Computed values

SiO2 (amorphous, Si-CH3 coverage 4.1 nm⁻²), C atom (in a molecule with no bond to the surface; bonded to 2 C and S) of intact adsorbed PhSH, at a coverage of 0.69/nm² by PBEsol ΔSCF on r2SCAN+rVV10 geometries (remark: not checked against measurements; one small patch, and a learned potential made the glass) → core-level C 1s binding-energy shift (relative to C bonded to 2 C and S in gaseous PhSH) -1.09 eV
clean Ru(0001) surface, C atom (bonded to F and 2 C, and to Ru of the surface; C-F 1.41 Å, C-C 1.44 to 1.47 Å, C-surface Ru 2.14 Å) of intact adsorbed hexafluorobutadiene, at a coverage of 0.99/nm² by PBEsol ΔSCF on r2SCAN+rVV10 geometries (remark: not checked against measurements) → core-level C 1s binding-energy shift (relative to C bonded to 2 C and F in gaseous C4F6, after adding the adsorbate-free surface's work function) -2.71 eV
Al2O3 (amorphous, 7.2 surface F per nm²), C atom (bonded to H and 2 C) of intact adsorbed acetylacetone (enol), at a coverage of 0.90/nm² by r2SCAN ΔSCF on r2SCAN+rVV10 geometries (remark: not checked against measurements; one small patch, and a learned potential made the glass; the surface is metastable, as it has a lower form) → C 1s BE shift (ref. C bound to H and 2 C in Hacac vapor) 1.01 eV, initial-state part of the C 1s shift (relative to C bonded to H and 2 C in gaseous Hacac) 1.78 eV, final-state (screening) part of the C 1s shift (relative to C bonded to H and 2 C in gaseous Hacac) -0.77 eV
clean Mo(110) surface, C atom (bonded to 4 C) of intact adsorbed tBuCOOH, at a coverage of 0.89/nm² by RPBE ΔSCF on r2SCAN+rVV10 geometries (remark: not checked against measurements) → core-level C 1s binding-energy shift (relative to C bonded to 4 C in gaseous tBuCOOH, after adding the adsorbate-free surface's work function) -1.33 eV
bare Si(100), with buckled dimers (p(2×2)), C atom (in CH3; bonded to 3 H, and to Si of the surface) of reacted AlMe2(OiPr) (split into C4H10AlO (on Si) and CH3 (on Si)), coverage 0.85 per nm² by HSE06 ΔSCF on r2SCAN+rVV10 geometries (remark: not checked against measurements; other products may be lower) → C 1s core-level shift (CLS) referenced to C coordinated by 3 H and Al in the free Al(CH3)2(OiPr) molecule -0.63 eV
clean Ir(111) surface, C atom (bonded to 3 H and C) of intact adsorbed acetic acid, at a coverage of 0.98/nm² by RPBE ΔSCF on r2SCAN+rVV10 geometries (remark: not checked against measurements; the hole is probably overscreened in this small cell; a charge-transfer final state, so the main line may lie higher) → vacuum-referenced C 1s binding-energy shift (work function of the adsorbate-free surface added) vs. gas-phase AcOH (C bonded to 3 H and C) -0.38 eV
clean (110)-oriented RuAl surface, C atom (bonded to 2 F and C, and to Ru of the surface; one of 2 alike) of intact adsorbed hexafluorobutadiene, at a coverage of 1.00/nm² by RPBE ΔSCF on r2SCAN+rVV10 geometries (remark: not checked against measurements; at best metastable, as a reacted form is lower) → vacuum-referenced C 1s binding-energy shift (work function of the adsorbate-free surface added) vs. gas-phase C4F6 (C bonded to 2 F and C) -3.55 eV
pristine surface of amorphous InGaZnO4, C atom (bonded to 3 H and N; one of 2 alike) of intact adsorbed HNMe2, at a coverage of 0.86/nm² by r2SCAN ΔSCF on r2SCAN+rVV10 geometries (remark: not checked against measurements; one small patch, and a learned potential made the glass) → core-level C 1s binding-energy shift (relative to C bonded to 3 H and N in gaseous HNMe2) 0.62 eV, initial-state part of the C 1s shift (relative to C bonded to 3 H and N in gaseous HNMe2) 1.79 eV, final-state (screening) part of the C 1s shift (relative to C bonded to 3 H and N in gaseous HNMe2) -1.17 eV
clean Cu(111) surface, C atom (bonded to H, N and 2 C; one of 2 alike) of intact adsorbed SiH3(NiPr2), at a coverage of 1.14/nm² by RPBE ΔSCF on r2SCAN+rVV10 geometries (remark: not checked against measurements; at best metastable, as a reacted form is lower; the hole is probably overscreened in this small cell) → core-level C 1s binding-energy shift (relative to C bonded to H, N and 2 C in gaseous SiH3(NiPr2), after adding the adsorbate-free surface's work function) -1.03 eV
bare (-111) surface of monoclinic HfO2, C atom (in C4F5; bonded to 2 C) of reacted hexafluorobutadiene (split into C4F5 (on Hf and O) and F (on Hf)), at a coverage of 0.76/nm² by PBEsol ΔSCF on r2SCAN+rVV10 geometries (remark: not checked against measurements; other products may be lower) → core-level C 1s binding-energy shift (relative to C bonded to 2 C and F in gaseous C4F6) -3.62 eV
clean Ge(100)-p(2×2) with buckled dimers, C atom (bonded to 3 H and N; one of 2 alike) of intact adsorbed SiMe3(NMe2), at a coverage of 0.78/nm² by r2SCAN ΔSCF on r2SCAN+rVV10 geometries (remark: not checked against measurements) → C 1s BE shift referenced to C attached to 3 H and one N in TMSDMA vapor -0.48 eV, C 1s core-electron binding-energy shift excluding final-state relaxation, relative to C coordinated by 3 H and N in gas-phase SiMe₃(NMe₂) 1.53 eV, C 1s binding energy shift due to final-state screening (reference: carbon attached to 3 H and one N in an isolated SiMe3(NMe2) molecule) -2.01 eV